Relaxed structures from a DFT study of these cases, among others:
- the reaction 1/2 H2(g) → H(surface) on initially bare rutile SnO2(110), after adsorbing 1.6 H per nm²
- the reaction H(g) → H(surface) on initially bare rutile SnO2(110), after adsorbing 1.6 H per nm²
- the reaction 1/2 H2(g) → H(surface) on initially bare rutile SnO2(110), after adsorbing 3.1 H per nm²
- the reaction H(g) → H(surface) on initially bare rutile SnO2(110), after adsorbing 3.1 H per nm²
- the removal of one surface atom as H2O(g) on initially bare rutile SnO2(110), after adsorbing 3.1 H per nm²
- the reaction 1/2 H2(g) → H(surface) on initially bare rutile SnO2(110), after adsorbing 4.7 H per nm²
- the reaction H(g) → H(surface) on initially bare rutile SnO2(110), after adsorbing 4.7 H per nm²
- the removal of one surface atom as H2O(g) on initially bare rutile SnO2(110), after adsorbing 4.7 H per nm²

They can include metastable forms and reference structures, such as a clean host or a free molecule. Learned potentials proposed many of the starting structures, and made any amorphous part.

The surface at one coverage (H18O96Sn48), relaxed in r2SCAN+rVV10 with the first 72 atoms held:
162
Lattice="11.7086 0 0 4.0184 10.9974 0 0 0 32" pbc="T T F"
O 7.163 0.916 2
O 9.784 2.749 2
O 12.405 4.582 2
O 3.318 6.415 2
O 5.939 8.248 2
O 8.56 10.081 2
Sn 5.852 0 3.164
Sn 8.473 1.833 3.164
Sn 11.095 3.666 3.164
Sn 13.716 5.498 3.164
Sn 4.628 7.331 3.164
Sn 7.25 9.164 3.164
O 9.682 0.104 3.285
O 4.644 1.728 3.286
O 12.303 1.937 3.285
O 7.265 3.561 3.286
O 3.216 3.77 3.285
O 9.886 5.394 3.286
O 5.837 5.603 3.285
O 12.507 7.226 3.286
O 8.458 7.436 3.285
O 3.42 9.059 3.286
O 11.079 9.269 3.285
O 6.041 10.892 3.286
Sn 11.706 0 3.57
Sn 2.619 1.833 3.57
Sn 5.24 3.666 3.57
Sn 7.861 5.498 3.57
Sn 10.482 7.331 3.57
Sn 13.104 9.164 3.57
O 7.163 0.916 4.616
O 9.784 2.749 4.616
O 12.405 4.582 4.616
O 3.318 6.415 4.616
O 5.939 8.248 4.616
O 8.56 10.08 4.616
O 11.706 0 5.556
O 2.619 1.833 5.556
O 5.24 3.666 5.556
O 7.861 5.499 5.556
O 10.482 7.332 5.556
O 13.103 9.165 5.556
Sn 7.163 0.916 6.634
Sn 9.784 2.749 6.634
Sn 12.405 4.582 6.634
Sn 3.317 6.415 6.634
Sn 5.939 8.248 6.634
Sn 8.56 10.081 6.634
O 9.226 0.756 6.745
O 5.099 1.077 6.744
O 11.847 2.589 6.745
O 7.72 2.91 6.744
O 2.76 4.421 6.745
O 10.341 4.743 6.744
O 5.381 6.254 6.745
O 12.962 6.576 6.744
O 8.002 8.087 6.745
O 3.875 8.409 6.744
O 10.623 9.92 6.745
O 6.496 10.242 6.744
Sn 1.308 0.916 6.898
Sn 3.929 2.749 6.898
Sn 6.551 4.582 6.898
Sn 9.172 6.415 6.898
Sn 11.793 8.248 6.898
Sn 14.414 10.081 6.898
O 11.706 0 8.166
O 2.619 1.833 8.166
O 5.24 3.666 8.166
O 7.861 5.498 8.166
O 10.482 7.331 8.166
O 13.104 9.164 8.166
O 7.164 0.88 8.714
O 9.797 2.762 8.714
O 3.291 6.388 8.744
O 5.941 8.264 8.732
O 8.579 10.088 8.749
O 12.41 4.572 8.754
Sn 8.475 1.817 9.951
Sn 4.631 7.299 9.975
Sn 7.271 9.164 10.039
Sn 5.857 0.033 10.084
O 4.659 1.688 10.073
Sn 11.098 3.661 10.072
Sn 13.675 5.498 10.105
O 5.785 5.641 10.111
O 12.523 7.183 10.104
O 8.445 7.496 10.149
O 9.651 0.131 10.153
Sn 2.63 1.834 10.248
O 12.297 1.979 10.152
O 7.311 3.513 10.181
Sn 5.225 3.672 10.184
O 3.171 3.841 10.238
O 9.917 5.341 10.172
Sn 7.858 5.513 10.242
O 3.475 9.001 10.215
Sn 13.087 9.169 10.189
O 11.042 9.336 10.237
O 6.086 10.833 10.197
Sn 4.036 10.992 10.22
Sn 10.489 7.323 10.254
O 9.813 2.607 11.32
O 5.952 8.177 11.349
O 7.126 1.071 11.377
O 12.365 4.568 11.428
O 3.265 6.535 11.409
O 8.563 10.087 11.386
O 11.65 0.099 12.249
O 5.319 3.542 12.174
O 7.767 5.481 12.223
O 13.193 9.007 12.189
O 2.757 1.808 12.304
O 10.547 7.295 12.313
Sn 7.12 2.793 12.866
Sn 3.104 8.023 12.868
Sn 10.032 1.384 13.017
H 5.935 5.622 12.975
Sn 5.987 8.103 13.398
Sn 1.399 0.837 13.515
Sn 9.128 6.251 13.479
O 8.012 8.041 13.537
O 6.437 10.094 13.496
Sn 8.545 10.09 13.451
O 11.785 2.362 13.626
Sn 3.697 3.342 13.565
O 10.111 4.539 13.646
Sn 12.13 4.46 13.594
Sn 11.571 8.626 13.635
O 5.586 6.131 13.733
O 13.265 7.332 14.086
O 5.464 2.315 14.466
H 5.227 1.424 14.76
H 6.95 5.756 14.777
O 2.731 1.607 14.911
H 9.554 3.6 15.025
O 10.368 7.117 14.964
H 13.446 7.098 15.028
O 7.875 5.686 15.11
H 4.686 5.685 15.228
O 4.398 10.943 15.153
H 11.227 0.322 15.468
O 5.625 8.247 15.482
H 9.816 7.609 15.584
H 2.284 1.93 15.701
H 9.064 0.255 15.756
H 6.03 3.083 15.782
O 9.2 3.179 15.852
H 5.359 7.386 15.87
H 9.565 1.657 16.179
O 4.644 5.74 16.207
O 9.746 0.672 16.296
H 3.722 5.999 16.438
O 6.246 3.643 16.593
H 5.545 4.341 16.612
O 14.003 6.947 16.658
Sn 5.278 9.898 16.768
Sn 8.23 4.618 16.885
H 14.397 7.851 16.932
O 3.397 9.17 17.236
H 14.485 9.912 17.247
H 13.322 6.721 17.297
